Simulation summary

DFT-PBEsol predicts that orthorhombic indium monosulfide in Pnnm (starting from the P21/c structure) has a relative energy vs. the Pnnm polymorph of 0.00 meV atom⁻¹.

DFT-PBEsol predicts that AgAs2 in I4/mcm (remark: doubtful: it includes the strain energy of another functional's geometry) has a relative energy vs. the Pnnm polymorph of 69.20 meV atom⁻¹.

LDA (VWN) gives cadmium chloride (CdCl2) in Pbcn (remark: doubtful: it includes the strain energy of another functional's geometry) a relative energy vs. the Pnnm polymorph of 1.48 meV atom⁻¹.

DFT-PBE predicts that pyrite-type iron ditelluride (remark: doubtful: it includes the strain energy of another functional's geometry) has a relative energy vs. the Pnnm polymorph of 45.05 meV atom⁻¹.

DFT (LDA) predicts that cobalt ditelluride (CoTe2) in P63/mmc (remark: doubtful: it includes the strain energy of another functional's geometry) has a relative energy vs. the Pnnm polymorph of 151.5 meV atom⁻¹.

PBE+D3(BJ) predicts that P2TeO8 in Pnnm (started as P21/c) has a relative energy vs. the Pnnm polymorph of 0.01 meV atom⁻¹.